Computed values

Compound, Symmetry, System, Functional, Remark, Result
Ga1 Ni1 Zn1, Imma, -, LDA, -, D(E) averaged from about 0.2 eV below to about 0.2 eV above EF 0.354 states/eV per atom
Ni1 Ru1, R-3m, -, PBEsol, -, D(E) averaged from about 0.2 eV below to about 0.2 eV above EF 1.350 states/eV per atom; average Fermi velocity 3.631 10⁵ m/s
As1 Ba1 Pt2, I-42d, -, optB88-vdW, doubtful, D(E) averaged from about 0.2 eV below to about 0.2 eV above EF 0.314 states/eV per atom
Mo5 Nb1, Cmmm, using the VMo5 cell parameters, optB88-vdW, -, D(E) averaged from about 0.2 eV below to about 0.2 eV above EF 0.532 states/eV per atom
Ir2PdGe3, P4/mmm, -, HSE06, -, D(E) averaged from about 0.2 eV below to about 0.2 eV above EF 0.476 states/eV per atom
Cu1 Ga2 Ni1, I-4m2, -, r2SCAN, -, D(E) averaged from about 0.2 eV below to about 0.2 eV above EF 0.325 states/eV per atom; average Fermi velocity 7.111 10⁵ m/s
Al1 Co2 Mn1, Fm-3m, -, r2SCAN+SOC, -, D(E) averaged from about 0.2 eV below to about 0.2 eV above EF 0.562 states/eV per atom; largest atomic spin magnetic moment 2.943 μB; maximum magnitude of the site-projected orbital moment 0.012 μB
tetragonal SrCuO2, -, "uniaxially strained by +2.25% along [100], zero transverse strain", mBEEF, -, D(E) averaged from about 0.2 eV below to about 0.2 eV above EF 0.185 states/eV per atom; average Fermi velocity 6.651 10⁵ m/s; strain energy Es 3.828 meV/atom; applied uniaxial stress (σ > 0 for tension) 5.242 GPa
CsCl-type PdIn, -, "ε_[110] = -0.8%, uniaxial", r2SCAN, -, D(E) averaged from about 0.2 eV below to about 0.2 eV above EF 0.309 states/eV per atom; average Fermi velocity 11.19 10⁵ m/s; strain energy Es 0.203 meV/atom; applied uniaxial stress (σ > 0 for tension) -0.738 GPa
Ti5 V3, P4/mmm, -, r2SCAN-L, -, D(E) averaged from about 0.2 eV below to about 0.2 eV above EF 2.086 states/eV per atom
Mg3 Zr1, P4/mmm, -, WC, -, D(E) averaged from about 0.2 eV below to about 0.2 eV above EF 0.639 states/eV per atom; average Fermi velocity 4.762 10⁵ m/s
ε-TaN, P-62m, -, HISS+SOC, -, D(E) averaged from about 0.2 eV below to about 0.2 eV above EF 0.060 states/eV per atom